DFT results

According to r²SCAN, La$_{4}$Al$_{13}$ intermetallic (C2/m, no. 12) has a La 5d projected DOS at the Fermi level (states/eV per La atom) of 0.44, a La 4f projected DOS at the Fermi level (states/eV per La atom) of 0.063 and an Al 3p projected DOS at the Fermi level (states/eV per Al atom) of 0.17.

According to r²SCAN+rVV10 shifted to the HSE06 gap, CH$_{3}$KO$_{4}$S (P2$_{1}$/c, no. 14) has a refractive index in the long-wavelength limit of 1.54, a high-frequency relative permittivity of 2.38, a RI at 589 nm of 1.55, a long-wavelength birefringence of 0.023, a 589 nm birefringence of 0.023 and an Abbe number of 85.

According to r²SCAN+U, Ba$_{3}$NiRuSbO$_{9}$ (P-3m1, no. 164) has a first-neighbor distance r(Ru–O) of 1.89 Å, a first-neighbor distance r(Sb–O) of 1.94 Å, a first-neighbor distance r(Ni–O) of 2.08 Å and a first-neighbor distance r(Ba–O) of 2.88 Å.

According to HSE, Ba2Ca2P2S (I4/mmm) has a calculated smallest direct band-gap energy E$_{g}$,dir of 1.19 eV and a calculated band gap including spin-orbit coupling of 1.13 eV.

According to r²SCAN+U+rVV10, Cs3NaCr2Cl9 (P-3m1) has a first-neighbor distance r(Cr–Cl) of 2.38 Å, a first-neighbor distance r(Na–Cl) of 2.72 Å and a first-neighbor distance r(Cs–Cl) of 3.53 Å.

At the r²SCAN level, BaAgScSe$_{2}$S (Cmcm, no. 63) shows an elastic modulus c$_{11}$ of 104 GPa, an elastic modulus c$_{12}$ of 33.7 GPa, an elastic modulus c$_{13}$ of 32.9 GPa, an elastic modulus c$_{22}$ of 83.4 GPa, an elastic modulus c$_{23}$ of 33.7 GPa and an elastic modulus c$_{33}$ of 105 GPa.

At the r²SCAN level, ScAl$_{8}$ intermetallic (I4/mmm, no. 139) shows an interband part of Im ε(ω) at a photon energy of 3 eV of 15 and an interband part of Im ε(ω) at a photon energy of 5 eV of 3.9.

At the r²SCAN level, CeRhIn intermetallic (P-62m, no. 189) shows a N(E$_{F}$) of 1.54 per eV per atom.

At the r²SCAN+rVV10 level, La2SbTe3 (P4/nmm) shows a DOS at E$_{F}$ with SOC of 0.17 per eV per atom.

According to r²SCAN, Sc5Co4Pt (P4/mmm) has a site-resolved magnetic moment (Pt) of 0.04 μ_B.

At the r²SCAN level, MoFe$_{4}$Ir intermetallic (F-43m, no. 216) shows an interband part of Im ε(ω) at a photon energy of 3 eV of 22 and an interband part of Im ε(ω) at a photon energy of 5 eV of 11.

According to r²SCAN, molybdenum ruthenium phosphide (MoRuP$_{2}$) (P6$_{3}$/mmc, no. 194) has a G-modulus of 101 GPa, a Young's modulus of 264 GPa, a Poisson's coefficient ν of 0.31, a ρ$_{calc}$ of 7.54 g/cm3, a bulk modulus under hydrostatic loading of 226 GPa and a universal anisotropy index A^U of 1.1.

According to r²SCAN+rVV10, SrC$_{4}$O$_{4}$·3H$_{2}$O (P-1, no. 2) has a m$_{e}$* of 3.60 m_0.

At the r²SCAN level, TlAsF$_{6}$ (R-3, no. 148) shows a band gap E$_{g}$ neglecting spin-orbit coupling (r2SCAN) of 5.45 eV.

At the r²SCAN level, GaAsO$_{4}$ (I-4, no. 82) shows an enthalpy of formation of -1.64 eV/atom. In experiments on GaAsO4 (P3121), the formation enthalpy is -240.6 kcal/mol (298 K).

According to r²SCAN+rVV10, cesium barium bromide (Cs$_{6}$BaBr$_{8}$) (R-3, no. 148) has a m$_{e}$* of 0.41 m_0.